(2×1)-reconstructed Si(100) surface with each dimer atom capped by a single H, etch step (*Si)2(*SiH)SiF + HF(g) + H2O(g) → (*Si)2SiF2 + *SiH2 + H2O(g) (HF breaking the Si-Si dimer bond, with H2O as the proton's relay; biaxially strained by -2%), simulation cell of 1.14 nm²
functional: r²SCAN+rVV10
transition-state shift in the cell's outward dipole moment, referenced to the surface before the step: 0.44 e Å
Hirshfeld charge on the reacting F atom at the transition state: -0.16 e
Hirshfeld charge on the reacting O atom at the transition state: -0.08 e
outward dipole difference per cell, μ_final − μ_initial, between the surfaces after and before the step, with any gaseous product desorbed: -0.02 e Å

β-Si3N4(0001) surface with 6.0 OH groups and 6.0 NH groups per nm², etch step (*N)SiF3 + H2O(g) → *NH + SiF3(OH)(g) (H2O breaking the last Si-N back bond; once the site has reacted with 2 HF), simulation cell of 1.50 nm²
functional: r²SCAN+rVV10
remark: the surface is metastable, as it has a lower form
outward dipole difference per cell, μ_final − μ_initial, between the surfaces after and before the step, with any gaseous product desorbed: 0.24 e Å

Si0.5Ge0.5(100)-(2×1), with one Cl on each dimer atom, etch step Cl2(g) → Cl (on the site's neighbour Ge and the site's own Ge) + Cl (on the site's own Ge), with the surface's Ge-Ge parted (the first reaction of Cl2 near the Ge-Si back bond of (*Ge)(*Si)GeCl2; once the site has reacted with 1 Cl2), at a site with one Ge that starts bonded to Cl at 2.18, Cl at 2.27, Si at 2.44 and Ge at 2.52 Å, 1.22 nm² cell
functional: r²SCAN+rVV10
remark: includes the strain of a crowded layer; one random arrangement of the alloy
transition-state shift in the cell's outward dipole moment, referenced to the surface before the step: -0.03 e Å
Hirshfeld charge on the reacting Ge atom at the transition state: 0.19 e
change in surface-normal dipole per cell with products adsorbed vs. the pre-reaction surface (outward positive): -0.16 e Å

single-silanol-terminated (101) surface of α-cristobalite SiO2 with a hydroxyl density of 4.9 nm⁻², etch step (*O)3Sn(OH) + HCl(g) → (*O)3SnCl + H2O(g) (HCl replacing OH; Sn in place of the reacting Si atom), simulation cell of 1.63 nm²
functional: r²SCAN+rVV10
outward dipole difference per cell, μ_final − μ_initial, between the surfaces after and before the step, with any gaseous product desorbed: 0.12 e Å

Ge(111) surface with each topmost Ge atom bonded to one H atom, etch step (*Ge)SiI3 + I2(g) → *GeI + SiI4(g) (I2 breaking the last Si-Ge back bond), simulation cell of 1.25 nm²
functional: r²SCAN+rVV10
outward dipole difference per cell, μ_final − μ_initial, between the surfaces after and before the step, with any gaseous product desorbed: -0.03 e Å

bare GaN(10-10), etch step CH3F(g) → CH3 (on 1 N) + F (on 1 Ga) (CH3F breaking its C-F bond), 0.99 nm² cell
functional: r²SCAN+rVV10
change in surface-normal dipole per cell with products adsorbed vs. the pre-reaction surface (outward positive): -0.18 e Å

AlN(10-10) with all outermost Al and N atoms singly capped by F and H respectively, etch step *AlF + *N + HF(g) + HF(g) → *AlF-F + *N-H + HF(g) (HF splitting its H-F bond over AlF and N, with a second HF as the proton's relay), simulation cell of 0.93 nm²
functional: r²SCAN+rVV10
outward dipole difference per cell, μ_final − μ_initial, between the surfaces after and before the step, with any gaseous product desorbed: 0.02 e Å